{"formula": "a 4-atom Cu cluster on Si(111), with one H on each top Si atom", "case": "lowest form found, unreacted with the surface", "xc": "rev-vdW-DF2", "remark": "the same calculation in r2SCAN+rVV10 missed its lab check; rests on an intact structure that is metastable against reacting with the surface", "energy per atom relative to the bulk metal [eV]": 1.40, "binding energy per atom against free atoms (positive if bound) [eV]": 2.20, "energy to split into adsorbed clusters of 2 and 2 atoms [eV]": 1.61}